DFT results

TASK run on O vacancy near the amorphous Al₂O₃/amorphous InGaZn₄O₇ interface, 0.2 Å into the amorphous InGaZn4O7 from interface 2 (remark: one site in one model; a metastable level in HSE06; the glass itself may hold the carrier; a lower structure may be missing; the same calculation in HSE06 missed its lab check) finished: +2/+1 trap level above the valence band edge of amorphous InGaZn₄O₇ = 2.02 eV
HSE06 run on an O vacancy with added N near the interface of amorphous HfO2 on amorphous InGaZn4O7, 0.9 Å into the amorphous InGaZn4O7 from interface 2 (remark: one site in one model; a metastable level; the glass itself may hold the carrier; includes a wider rearrangement of the stack; this method missed its lab check) finished: +3/+2 trap level above the valence band edge of amorphous InGaZn₄O₇ = 2.08 eV, +2/+1 trap level above the valence band edge of amorphous InGaZn₄O₇ = 2.33 eV, +1/0 trap level above the valence band edge of amorphous InGaZn₄O₇ = 2.38 eV